Task: estimate the GGA-PBEsol result for Ag3 Hf1 Rh1 Ti1 (space group P4mm) (remark: doubtful: two programs disagree under PBEsol).
Answer: RI at 589 nm 3.342 and RI at 193 nm 1.242

Q: What does r²SCAN give for Co3 Ir1 Sb4 Ti4 (space group P-43m) (remark: doubtful: two programs disagree under PBEsol)?
A: The RI at 589 nm is 6.691 and the extinction coefficient κ (λ = 589 nm) is 2.562.

Q: What does r²SCAN give for Pb3HgTe4 (space group P4/mmm) (at 6 GPa) (remark: doubtful: two programs disagree under PBEsol)?
A: The RI at 589 nm is 4.665.

Q: What does r²SCAN give for Al1 Se4 W1 (space group C2/m) (remark: doubtful: two programs disagree under PBEsol)?
A: The RI at 589 nm is 3.010.

Task: estimate the GGA-PBEsol result for Nb4 Ta1 W5 (space group P4/mmm) (remark: doubtful: two programs disagree under PBEsol).
Answer: RI at 589 nm 3.034 and extinction coefficient κ (λ = 589 nm) 3.312

Task: estimate the GGA-PBEsol result for Co5 Ir1 Mo2 (space group Amm2) (remark: doubtful: two programs disagree under PBEsol).
Answer: RI at 589 nm 4.657, extinction coefficient κ (λ = 589 nm) 4.759 and extinction coefficient κ (λ = 193 nm) 2.089

Q: What does r²SCAN give for B2 V3 (space group P4/mbm) (-1.6% (001) biaxial strain)?
A: The RI at 589 nm is 3.600 and the RI at 193 nm is 1.946.

Q: What does r²SCAN give for As2 Fe3 Hf1 Ti1 (space group R3m) (remark: doubtful: two programs disagree under PBEsol)?
A: The RI at 589 nm is 4.793, the extinction coefficient κ (λ = 589 nm) is 2.967 and the extinction coefficient κ (λ = 193 nm) is 2.279.